Computed values

[r²SCAN] triclinic Na2 O7 Se2 (space group P-1): mean on site force constant (Na) = 45 N/m, mean on site force constant (Se) = 932 N/m, mean on site force constant (O) = 272 N/m
[r²SCAN] orthorhombic KCuO2 (potassium cuprate(III)) (space group Cmcm): mean on site force constant (K) = 46 N/m, mean on site force constant (Cu) = 457 N/m, mean on site force constant (O) = 217 N/m
[r²SCAN] cubic Cs3 F3 H12 N4 (space group I-43d): mean on site force constant (Cs) = 32 N/m, mean on site force constant (N) = 743 N/m, mean on site force constant (H) = 263 N/m, mean on site force constant (F) = 37 N/m
[r²SCAN+rVV10] orthorhombic Ba2 Ni1 S5 Zr1 (space group Cmc21): mean on site force constant (Ba) = 84 N/m, mean on site force constant (Ni) = 127 N/m, mean on site force constant (Zr) = 137 N/m, mean on site force constant (S) = 106 N/m
[r²SCAN+U] Ba2FeUO6 (space group Fm-3m): mean on site force constant (Ba) = 90 N/m, mean on site force constant (Fe) = 206 N/m, mean on site force constant (U) = 511 N/m, mean on site force constant (O) = 135 N/m
[r²SCAN] tetragonal Ba1 Ge1 Mg1 (space group P4/nmm): mean on site force constant (Ba) = 54 N/m, mean on site force constant (Mg) = 67 N/m, mean on site force constant (Ge) = 70 N/m
[r²SCAN+U+rVV10] orthorhombic V3O7 (trivanadium heptaoxide) (space group Pmmn): mean on site force constant (V) = 593 N/m, mean on site force constant (O) = 270 N/m
[r²SCAN] cubic O8 Sr6 Ti1 (space group Fm-3m): mean on site force constant (Sr) = 131 N/m, mean on site force constant (Ti) = 256 N/m, mean on site force constant (O) = 122 N/m